Simulation summary

At the revPBE+D3(BJ) level, wurtzite beryllium oxide (P6_3mc, no. 186) ((10-10) biaxial strain, ε∥ = +2.4%, ε⊥ = 0) shows an energy relative to the unstrained cell of 17.64 meV/atom and a mean in-plane stress, positive in tension of 12.49 GPa.